DFT results

## product state of O-H* + Ru(EtCp)(dmpd) → O-Ru(EtCp)* + Hdmpd on a-HfO2 at 6.7 OH nm⁻², H2 adsorbed, slab cell with a surface area of 1.19 nm²
ωB97M-V//r2SCAN+rVV10 results
remark: not checked against measurements; one patch of a glass that a learned potential made; the reference surface relaxed to a lower form
energy of molecular adsorption, with negative values meaning bound: -0.22 eV